First-principles data

r2SCAN gives V substituting for Ti in ε-Ti2N in P42/mnm (12.5% V) a density of states within about 0.4 eV of the Fermi level of 0.488 states/eV per atom.
LDA predicts that a neutral Ca vacancy (16-fold site) in Ca3Ni6Cu2Al in C2/m (36-atom cell, from the pure elements) (remark: doubtful: it includes the strain energy of another functional's geometry) has a formation energy of 2.59 eV.
MS-PBEl predicts that the (110) facet of K2HgTe2 in C2/m, #12 (14.6-Å-thick slab) (remark: doubtful: it includes the strain energy of another functional's geometry) has a surface energy of 0.16 J/m².
PBEsol gives a neutral niobium-on-molybdenum antisite (NbMo) (next to 8 Mo) in NbMo8 in I4/mmm, #139 (calculated in a cell of 27 atoms) a density of states within about 0.4 eV of the Fermi level of 0.608 states/eV per atom.
r2SCAN predicts that a neutral germanium-on-aluminum antisite (GeAl) in Co2AlGe in Fm-3m, #225 (calculated in a cell of 32 atoms) has a density of states within about 0.4 eV of the Fermi level of 0.284 states/eV per atom, a spin polarisation near the Fermi level of 35.07 %, a net spin moment of the cell of 11.67 μB and a largest spin moment on one atom of 0.856 μB.
HSE06 predicts that Al substituting for Pb (site 1 of 8) in Pb8S3Se3Te2 in Pm (1 in 16) has a calculated widest gap near the Fermi level of 0.970 eV and a calculated gap between filled and empty levels of 0.000 eV.
r2SCAN gives the (100) facet of Pt7Ga2Sn in I4/mmm, #139 (4.0-Å-thick slab) a surface energy of 1.64 J/m².
HSE06 predicts that phosphorus on the arsenic site (PAs) in Sc5As4S in I4/m, #87 (1 out of 16) has a substitution energy of -0.24 eV.